Calculated properties

When Os on Zr's site in monoclinic ZrO2 (space group P21/c) (charge +3, spin 1/2, about C1 symmetry, nucleus: Zr with 7 O at 2.04 to 2.30 Å, 3.48 Å from the atom with the most spin) is calculated with r2SCAN on HSE06 geometries, the net spin on the atom (in its Voronoi cell) is 0.006 electrons.

We ran r²SCAN on C_i near the interface of nitrided SiO2 with polar-face 4H-SiC (1.2 Å into the amorphous SiO2 from interface 1, the Si face, (0001), of 4H-SiC against nitrided SiO2, bonded to 1 C + 1 H at charge +2, bonded to 1 C + 1 H + 2 Si at charge -2, Fermi level at the VBM of 4H-SiC, against graphite) (remark: one site in one model; the defect moves or rebonds away from this site; not checked against measurements) and found that its formation energy (charge +1) is -0.04 eV, its formation energy (charge 0) is 0.52 eV, its formation energy (charge -1) is 3.23 eV and its formation energy (charge -2) is 5.89 eV.

We ran RPBE//rev-vdW-DF2 on HCOOH* dissociation into CHOH* + O* on the Mo(110) surface at an acac coverage of 2.3 nm⁻² (1.75 nm² cell, acac: acetylacetonate) (remark: the layer has a lower arrangement that the search missed; the reactant is unbound in this method, so this means little; the top lies below the separated reactants or products) and found that its activation barrier from the adsorbed reactant is -0.03 eV.

When an O atom (bonded to 3 In and 1 Ga; 3.60 Å from the defect) at an O vacancy holding one H (charge -1; as H on metal; the missing O was bonded to 3 Ga; nearest metals Ga at 1.9 Å, Ga at 2.2 Å, Ga at 2.5 Å, Ga at 2.5 Å and Ga at 2.9 Å) in amorphous In-Ga oxide (In:Ga = 1:2) is calculated with r²SCAN (remark: not checked against measurements; a learned potential made the glass; metals trap two of the electrons, and in HSE06 such forms are almost never as stable as charge +1; includes a lasting rearrangement of the glass; without the cell's charged background, about 0.2 eV higher per unit of positive charge; with the core hole its sign may differ), the initial-state O 1s binding-energy shift (relative to its element's mean in the defect-free film) is -0.15 eV and the initial-state O 1s binding-energy shift (relative to the same atom without the defect) is -0.19 eV.

When an ordered monolayer of the silanetriol C6H3F5O3Si (O-H* + R-Si(OH)3 → O-Si(OH)2R* + H2O, R = pentafluorophenyl) on 4H-polytype SiC(0001) with every topmost Si atom bearing one OH (4.07 molecules per nm², 2 per cell) is calculated with r2SCAN+rVV10 on rev-vdW-DF2 geometries (remark: this kind of calculation missed its lab check; on the hexagonally stacked one of this polytype's two terraces; such changes were mostly too negative; the silanes aren't cross-linked; the uncoated slab has two close forms, which differ in work function), the change in work function on coating (the step in the vacuum level, with no band bending) is 0.50 eV.

When the S_O–S_O pair in quartz (silica) (space group P3221) (in its lowest form at each charge) is calculated with DD-r2SCAN (remark: not checked against measurements), the transition level above valence band (+2/+1) is 3.19 eV.

When Be on Al's site next to Zn on Al's site in wurtzite AlN (space group P63mc) (charge -1, spin 1/2, about Cs symmetry, nucleus: Zn with 4 N at 1.96 to 2.24 Å, part of the defect, 2.24 Å from the atom with the most spin) is calculated with HSE06 (remark: the isotropic part lacks core polarization), the principal ⁶⁷Zn hyperfine value (smallest in size) is -28.8 MHz, the principal ⁶⁷Zn hyperfine value (middle in size) is -53.8 MHz and the principal ⁶⁷Zn hyperfine value (largest in size) is -54.1 MHz.

When V_O–F complex near the a-HfO2/a-Al2O3 interface (0.9 Å into the amorphous Al2O3 from interface 1) is calculated with r²SCAN (remark: one site in one model; a lower structure may be missing; not checked against measurements), the passivation reaction energy (negative if exothermic) exchanging atoms with F2 molecules (Fermi level at mid-gap of amorphous HfO2) is -5.90 eV and the passivation reaction energy (negative if exothermic) from HF, releasing 1/2 H2 (Fermi level at mid-gap of amorphous HfO2) is -3.08 eV.

We ran r2SCAN+rVV10 on an isolated W adatom on Al(111) with 25% Pb in the top layer (remark: the added element's arrangement is assumed) and found that its distance to the nearest Al atom (at the easiest hop's saddle) is 2.35 Å, its height above the clean surface's outermost atom (at the easiest hop's saddle) is 0.24 Å and its magnitude of its Hirshfeld spin moment (at the easiest hop's saddle) is 0.30 μB.

When the band of the Si-F stretch of F bonded to Si (mixed with the Si-F stretch of F bonded to Ru and Si; the lower in wavenumber of 2 such; one mode per cell) at the reacting site before the step F* + SiF3* → SiF4 (earlier: SiF4 dissociates at its bond to F) on uncovered (0001) face of ruthenium (1.0 nm² cell) is calculated with rev-vdW-DF2 (remark: such values missed their lab check in r2SCAN+rVV10), the harmonic wavenumber is 741 cm-1.

We ran G0W0@ωB97X-D3(BJ)//ωB97X-D3(BJ) on gaseous B(NH2) (name: amidoboron) and found that its binding energy of occupied level 1 (counted from the highest, with levels of like energy grouped) is 9.1 eV, its binding energy of occupied level 2 (counted from the highest, with levels of like energy grouped) is 12.4 eV, its binding energy of occupied level 3 (counted from the highest, with levels of like energy grouped) is 18.5 eV and its binding energy of occupied level 4 (counted from the highest, with levels of like energy grouped) is 18.6 eV.

We ran optB86b-vdW on r2SCAN geometries on Hf on Mo's site in Mo3Si (space group Pm-3n) (remark: not checked against measurements) and found that its solution energy (against bulk Hf and bulk Mo) is -0.13 eV.

We ran r2SCAN-D4/SMD//B3LYP-D4 on the SiF3-NHSi(OH)3 + H3PO4 reaction in water (Si–N bond breaking, silicon nitride cluster model) (3 further explicit waters, etchant at 1 mol/L, associative path) (remark: this method missed its lab check) and found that its Gibbs energy of the reactant complex relative to the separated reactants (25 °C) is 12.5 kJ/mol, its Gibbs energy of the first intermediate relative to the separated reactants (adduct, 25 °C) is -5.4 kJ/mol, its Gibbs energy of the second transition state relative to the separated reactants (H transfer, 25 °C) is 20.4 kJ/mol, its Gibbs energy of the second intermediate relative to the separated reactants (adduct, 25 °C) is -24.5 kJ/mol, its Gibbs energy of the third transition state relative to the separated reactants (Si-O forms, 25 °C) is 1.7 kJ/mol and its Gibbs energy of the third intermediate relative to the separated reactants (adduct, 25 °C) is -36.2 kJ/mol.

When As_Al in InAlP2 (space group P-4m2) is calculated with HSE06, the highest stable charge is 2 e and the lowest stable charge is -1 e.

When one N2 molecule in a-GeS2 (at one cell's bottleneck, centred 2.5 Å from the nearest atom of the undisturbed glass, closest contact N to S 2.93 Å) is calculated with rev-vdW-DF2 on r2SCAN+rVV10 geometries (remark: not checked against measurements; a learned potential made the glass), the barrier to permeation (highest point of the easiest path through the glass, relative to the free gas) is 0.49 eV and the barrier to diffusion (highest point of the easiest path through the glass, relative to the lowest site) is 0.78 eV.

When the first transition state in the aqueous cleavage of the Si-P bond of Si(OH)3-PH2 (a cluster model of phosphorus-doped silicon) by HF (3 further explicit waters, etchant at 1 mol/L, associative path; at this point: Si-F forms and 2 H transfers) is calculated with B3LYP-D4/C-PCM, the Si-P distance (bond to the leaving group) is 2.264 Å, the magnitude of the imaginary frequency is 144 cm-1, the Si-F distance (forming bond) is 2.103 Å and the angle between the forming bond and the bond to the leaving group is 82 degrees.

We ran r2SCAN+rVV10 on a shorted capacitor of polar (Pca21) Hf0.5Zr0.5O2 (001) between Mo(110) electrodes (8 cation planes thick, ordered alloy, bcc Mo strained to fit the film, abrupt single-domain model, polarization counted from cubic fluorite, polarized from bottom to top, with one added H atom between cation planes 1 and 2 from the bottom, one per 79 Å², neutral cell, planes counted from the interface that the polarization points away from) (remark: not checked against measurements) and found that its defect-induced band shift relative to the Fermi level in cation plane 1 is -0.16 eV, its defect-induced band shift relative to the Fermi level in cation plane 2 is -0.23 eV, its defect-induced band shift relative to the Fermi level in cation plane 3 is -0.23 eV, its defect-induced band shift relative to the Fermi level in cation plane 4 is -0.18 eV, its defect-induced band shift relative to the Fermi level in cation plane 5 is -0.14 eV and its defect-induced band shift relative to the Fermi level in cation plane 6 is -0.09 eV.

We ran r²SCAN on an In atom (bonded to 5 O; 3.96 Å from the defect) at an O vacancy holding two H (charge +2; as one H on metal and a hydroxyl; the missing O was bonded to 4 In; nearest metals In at 1.9 Å, In at 2.4 Å, In at 2.5 Å, In at 2.9 Å and Zn at 3.5 Å) in amorphous In-Zn oxide (In:Zn = 2:1) (remark: not checked against measurements; a learned potential made the glass; without the cell's charged background, about 0.2 eV higher per unit of positive charge; with the core hole its sign may differ) and found that its initial-state In 1s binding-energy shift (relative to its element's mean in the defect-free film) is 0.00 eV and its initial-state In 1s binding-energy shift (relative to the same atom without the defect) is 0.04 eV.

We ran r2SCAN+rVV10 on rescaled r2SCAN geometries on Ar_i diffusion in tungsten carbide (WC) (space group P-6m2) (at rest Ar takes a site of C and pushes that atom out) (remark: not checked against measurements; the small cell strains the interstitial, raising its energy; the small cell strains the saddle, raising its energy) and found that its migration barrier for diffusion in three dimensions (without zero-point energy) is 2.98 eV and its migration barrier for diffusion in three dimensions (with zero-point energy from r2SCAN) is 2.97 eV.

When the reaction B-O + HCl → B-Cl + H-O of one molecule with one B-O bond in borosilicate glass with an atomic ratio B:Si = 4:15 (modeled as Si30B8O72) (at one 1.37 Å bond picked as typical, with the attacked B bonded to 3 O, and the leaving O to 1 B and 1 Si at an angle of 131° to the bond) is calculated with r2SCAN on r2SCAN+rVV10 geometries (remark: not checked against measurements; the glass is a bond-switching model), the energy of the molecule beside the bond before it reacts (relative to the free gas and the empty glass) is 0.06 eV.

When an O atom (neighbours Ga at 1.86 Å (which has 4 O), In at 2.07 Å (6 O), In at 2.09 Å (6 O); 2.92 Å from the defect) at an O vacancy (charge +2; the missing O was bonded to 4 In; nearest metals In at 2.5 Å, In at 2.6 Å, In at 2.7 Å, In at 2.8 Å and Ga at 2.9 Å) in amorphous In-Ga-O with In:Ga = 3:1 is calculated with HSE06 on r2SCAN geometries (remark: such values missed their lab check; a learned potential made the glass), the quadrupole coupling C_Q of ¹⁷O is 4.87 MHz and the field-gradient asymmetry η is 0.30.

We ran LAK on r2SCAN geometries on an O atom (bonded to 2 In and 2 Ga; 3.08 Å from the defect) at an O vacancy holding one H (charge +1; as H on metal; the missing O was bonded to 2 In and 2 Ga; nearest metals In at 2.1 Å, Ga at 2.2 Å, Ga at 2.4 Å, In at 2.5 Å and Zn at 2.9 Å) in amorphous indium gallium zinc oxide with an atomic ratio of In:Ga:Zn = 2:3:1 (remark: such values missed their lab check; a learned potential made the glass) and found that its quadrupole coupling C_Q of ¹⁷O is 3.17 MHz.

When the Nb_Hf–Si_Hf pair in monoclinic hafnium oxide (charge -1, C1 symmetry, atom: the defect's Si, with 5 O as neighbours) is calculated with r²SCAN, the single-atom (Einstein) wavenumber (stiffest axis, with all other atoms held) is 543 cm-1, the single-atom (Einstein) wavenumber (middle axis, with all other atoms held) is 500 cm-1 and the single-atom (Einstein) wavenumber (softest axis, with all other atoms held) is 431 cm-1.

We ran HSE06 on Si_Ge in Ge4Se3S (space group P-1) (an ordered alloy, on the 2i site with 1 S + 2 Se neighbours at a mean 2.53 Å, with the pure elements as reservoirs) (remark: not checked against measurements) and found that its formation energy with Fermi level in mid gap is 0.41 eV, its most stable charge with Fermi level in mid gap is 0.00 e and its formation energy with Fermi level at valence band top (charge 0) is 0.41 eV.